First-principles data

Calculations on an Y–Sc defect pair (Y_Zr–Sc_Hf) in monoclinic ordered Hf₀.₅Zr₀.₅O₂ [Pc] (an ordered alloy) with hybrid DFT (HSE06) (remark: the host may rearrange around Sc_Hf–Y_Zr(+2)) yield a net spin moment (charge +2) of 2 μB. With DFT (r2SCAN), we obtain for the tetragonal CaPtCuSi₂ (001) surface [I4̄m2] (top layer Ca, then Si) a work function of 2.70 eV. Calculations on the (110) surface of Mn2SnS4 [Cmmm] (ending in half a plane of MnSn over 2 S) with DFT (r2SCAN) yield an outer atoms move out from slab middle (Mn) of -2.17 Å and an outer atoms move out from slab middle (Sn) of 0.00 Å. With DFT (r2SCAN), we obtain for a S–Au defect pair (S_Si–Au_Si) in diamond cubic Si [Fd3̄m] a lowest energy found relative to the nearest pair (charge -1, 3.85 Å apart) of 0.95 eV and a lowest energy found relative to the nearest pair (charge -1, 4.52 Å apart) of 1.37 eV. With r²SCAN with HSE06 band edges, we obtain for Se on P's site in HgP2 [P43212] (site 8b at 0.02 0.02 0.63, in the growth that favours it most) a formation energy with Fermi level in mid gap of 0.88 eV. With DFT (r2SCAN), we obtain for the orthorhombic YRuB₂ (100) surface [Pnma] (top layer Y, then 2 B) a work function of 2.70 eV. With r²SCAN with HSE06 band edges, we obtain for interstitial Sr in SrSeO4 [P21/c] (remark: further charges may be stable) an emission width at 300 K (hole capture at charge 0) of 0.73 eV. Calculations on an O vacancy (V_O) in triclinic K₃Ge(OH)S₃·H₂O [P1̄] (site 2i at 0.46 0.51 0.21) with DD-RSH-CAM (remark: further charges may be stable) yield a transition level above valence band (+2/0) of 2.23 eV and a transition level below conduction band (+2/0) of 3.63 eV. Calculations on In on Cd's site in Li2CdSiS4 [Pmn21] (in the growth that favours it most) with r²SCAN with HSE06 band edges yield a formation energy with Fermi level in mid gap of -0.10 eV. With DFT (r2SCAN), we obtain for the (001) surface of Na3GaS3 [P21/c] (ending in S over Na) an outer atoms move out from slab middle (S) of -0.09 Å. With DD-RSH-CAM, we obtain for Mg on the Ga site (Mg_Ga) in orthorhombic ordered Ga₀.₅Al₀.₅N [Pmc2₁] (remark: further charges may be stable) a transition level above valence band (0/-1) of 1.06 eV and a transition level below conduction band (0/-1) of 3.96 eV. Calculations on a (101̄0)-oriented surface of hexagonal Tb₃WO₆(BO₃) [P6₃] (top layer O, then O and O) with DFT (r2SCAN) yield a surface energy of 1.44 J/m². With DFT (r2SCAN), we obtain for Sc5As4Te [Immm] a formation energy of -1.55 eV per atom. Calculations on the triclinic SbOF₃ (100) surface [P1̄] (top layer F, then F and F) with r²SCAN+rVV10 yield a cleavage energy of 12.2 meV/Å² and a tensile surface stress averaged over directions of 0.0 N/m. With DFT (r2SCAN), we obtain for the C-type Sc₂O₃ (110) surface (top layer Sc, then 3 O, from the bulk band edges) an electron affinity of 1.32 eV. With DFT (r2SCAN), we obtain for Al in dilute solid solution in trigonal V₂C [P3̄m1] (remark: it replaces V; with a chemical potential of -0.28 eV for the replaced atom) a heat of solution from its element of 0.85 eV. Calculations on a vacancy of O next to a vacancy of O in rutile SnO2 [P42/mnm] with DFT (r2SCAN) yield a metastable transition level above valence band (+3/+2) of -0.31 eV. Calculations on the tetragonal BaScCo₄P₄ (001) surface [P4/mmm] (top layer a half layer of Ba, then P) with DFT (r2SCAN) yield an outer atoms move out from slab middle (Ba) of -0.29 Å. With DFT (r2SCAN), we obtain for the (110) surface of ZnAlCrS4 [Imma] (ending in half a plane of Zn over 2 S, from the bulk band edges) an electron affinity of 4.53 eV. Calculations on F on Se's site in Ca3SeS2 [P-3m1] with r²SCAN with HSE06 band edges yield a transition level above valence band (+1/0) of 3.06 eV and a transition level below conduction band (+1/0) of 0.05 eV. With r²SCAN+rVV10, we obtain for the (20-1) surface of Sc5SbTe5 [C2/m] (ending in Sc2Te3 over Sc3SbTe2) a work function of 3.89 eV. With r²SCAN+rVV10 with HSE06 band edges, we obtain for interstitial Se in Cd4TeSe3 [P-43m] (in the growth that favours it most) a formation energy with Fermi level in mid gap of 1.65 eV. With DFT (r2SCAN), we obtain for the monoclinic CaBi₂O₄ (111̄) surface [C2/c] (top layer O, then Bi, BiO, 2 O, O and Bi) a computed gap at face of 2.89 eV. Calculations on monoclinic Ba₄PdAg [C2/c] with r²SCAN+rVV10 yield a volume of 47.0 Å³ per atom.